When the B(Ga)–Ga(As) complex in gallium arsenide GaAs (charge +1, spin 1/2, about Cs symmetry, nucleus: As with 4 Ga at 2.44 to 2.47 Å, 4.04 Å from the atom with the most spin, mean of 2 alike) is calculated with DFT-HSE06 (remark: probably depends on the cell's size; the isotropic part lacks core polarization; in a test radical the isotropic part was over 25% off the all-electron value), the isotropic hyperfine coupling to arsenic-75 is 41.8 MHz and the ⁷⁵As dipolar hyperfine coupling A_dip (A∥ = A_iso + 2A_dip) is 26.2 MHz.